{"compound": "B2 AlRh", "space_group": "Pm-3m", "method": "GGA-PBEsol", "remark": "doubtful", "electronic density of states near the Fermi level (within about 0.4 eV) [states/eV per atom]": 0.300}
{"compound": "PdSe2", "space_group": "Pa-3", "method": "GGA-PBEsol", "electronic density of states near the Fermi level (within about 0.4 eV) [states/eV per atom]": 0.583}
{"compound": "Pb2ZrRuO6", "space_group": "I4/m", "method": "GGA-PBEsol", "electronic density of states near the Fermi level (within about 0.4 eV) [states/eV per atom]": 0.319, "degree of spin polarisation around E_F [%]": -53.44, "largest atomic spin magnetic moment [μ_B]": 1.353}
{"compound": "tetragonal AgO", "space_group": "P42/mmc", "system": "nitrogen at the oxygen position (NO), dopant: N, 25%", "method": "r²SCAN", "electronic density of states near the Fermi level (within about 0.4 eV) [states/eV per atom]": 0.402}
{"compound": "monoclinic TiTaSi4", "space_group": "C2", "system": "gallium at the silicon position (GaSi) (site 4 of 4), 1 of 20 replaced", "method": "GGA-PBE", "electronic density of states near the Fermi level (within about 0.4 eV) [states/eV per atom]": 0.387}
{"compound": "bcc Fe", "space_group": "Im-3m", "method": "GGA-PBEsol", "electronic density of states near the Fermi level (within about 0.4 eV) [states/eV per atom]": 0.928, "degree of spin polarisation around E_F [%]": 34.27, "largest atomic spin magnetic moment [μ_B]": 2.088, "experiment": "ordered moment 2.2 μB (bcc, for Fe, 0 K, neutron diffraction)"}
{"compound": "tetragonal LaFeSi", "space_group": "P4/nmm", "method": "GGA-PBEsol", "electronic density of states near the Fermi level (within about 0.4 eV) [states/eV per atom]": 0.906}
{"compound": "trigonal TiMoS2Se2", "space_group": "P3m1", "system": "neutral selenium-on-sulfur antisite defect (SeS) (next to 3 Mo), 24-atom supercell", "method": "RPBE", "electronic density of states near the Fermi level (within about 0.4 eV) [states/eV per atom]": 0.307}
{"compound": "rhombohedral Ca2Pd3Ge", "space_group": "R-3m", "system": "neutral calcium-on-germanium antisite defect (CaGe), 24-atom supercell", "method": "GGA-PBEsol", "electronic density of states near the Fermi level (within about 0.4 eV) [states/eV per atom]": 0.444}
{"compound": "cubic Ti3Zn3N", "space_group": "Fd-3m", "system": "neutral titanium vacancy (VTi), 28-atom supercell", "method": "AM05", "electronic density of states near the Fermi level (within about 0.4 eV) [states/eV per atom]": 0.672}
{"compound": "rhombohedral ZrWCO", "space_group": "R3m", "method": "GGA-PBEsol", "electronic density of states near the Fermi level (within about 0.4 eV) [states/eV per atom]": 0.340}
{"compound": "orthorhombic ordered Hf0.75Zr0.25", "space_group": "Pmm2", "system": "neutral hafnium-on-zirconium antisite defect (HfZr), 32-atom supercell", "method": "GGA-PBEsol", "electronic density of states near the Fermi level (within about 0.4 eV) [states/eV per atom]": 0.934}